- HfGeO4 (I41/a), Pb substituting for Ge, 1 in 4: HSE lattice constant a 4.946 Å, lattice constant c 10.55 Å, mean distance from the doped site to its 4 nearest neighbours 2.017 Å, change in volume per atom 4.306 %